Computed values

Al2Ga2As3Sb (Amm2, No. 38) was studied in r2SCAN+SOC, where its effective mass of electrons equals 0.16 m0.
CuCNTe (R3m) was studied in r2SCAN, where its effective mass of electrons equals 0.67 m0.
Within rVV10, zinc tin trioxide (ZnSnO3) (C2/m, No. 12) is found to have an effective mass of electrons of 0.21 m0.
Within AM05, lead magnesium tin selenide (PbMgSnSe3) (Imm2, No. 44) is found to have an effective mass of electrons of 0.19 m0.
In2VAsO8 (Amm2, No. 38) was studied in optB88-vdW, where its effective mass of electrons equals 0.41 m0.
Within r2SCAN, gold silver chloride (AuAgCl6) (P312, No. 149) (remark: doubtful: the gap is so narrow that the bands may be inverted) is found to have an effective mass of electrons of 1.07 m0.
Within PBEsol, sodium lithium telluride (NaLiTe) (P4_2/mmc, No. 131) is found to have an effective mass of electrons of 0.23 m0.
Cs2SeF4Cl2 (I4/m, No. 87) was studied in AM05 (remark: doubtful), where its effective mass of electrons equals 2.18 m0.
Within PBEsol, cesium lead bismuth iodide (CsPbBiI6) (P312, No. 149) is found to have an effective mass of electrons of 0.57 m0.
Cd5ZnS4Se2 (Pmm2, No. 25) was studied in PBEsol, where its effective mass of electrons equals 0.10 m0.
Within r2SCAN+SOC, KBeSb (P63/mmc) is found to have an effective mass of electrons of 0.48 m0.
Li2BaAsP (I4mm, No. 107) was studied in revTPSS (remark: doubtful: the gap is so narrow that the bands may be inverted), where its effective mass of electrons equals 0.37 m0.
In2Ga2Te5S (Cm, No. 8) was studied in PBEsol+D3(BJ) (remark: doubtful: the gap is so narrow that the bands may be inverted), where its effective mass of electrons equals 0.13 m0.
Ga2Al4AsSb5 (P3m1) was studied in r2SCAN+SOC, where its effective mass of electrons equals 0.09 m0.
Within PBEsol, ordered Sr0.5Ca0.5N6 (F222, No. 22) is found to have an effective mass of electrons of 0.79 m0.
Fr2AgBiBr5Cl (I4mm, No. 107) was studied in GAM, where its effective mass of electrons equals 0.32 m0.
Ag3TaSe4 (P-43m) was studied in r2SCAN (remark: doubtful), where its effective mass of electrons equals 0.56 m0.
Within TASK, Hf2SnGeO8 (Cmm2, No. 35) is found to have an effective mass of electrons of 0.58 m0.
Within BEEF-vdW, lithium indium chloride (Li2InCl3) (Immm, No. 71) is found to have an effective mass of electrons of 0.62 m0.
Within vdW-DF3-opt2, BaSr2ZnSi2O8 (P-3m1, No. 164) is found to have an effective mass of electrons of 0.39 m0.
Within r2SCAN, Na3InI5Cl (P1, No. 1) is found to have an effective mass of electrons of 0.65 m0.
Within r2SCAN, CsRbCaCl2Br2 (I4mm, No. 107) is found to have an effective mass of electrons of 0.40 m0.
Within r2SCAN, Zn3S2Te (P3m1, No. 156) is found to have an effective mass of electrons of 0.17 m0.
Within vdW-DF-cx, strontium thallium indium bromide (Sr2TlInBr6) (R3, No. 146) is found to have an effective mass of electrons of 1.30 m0.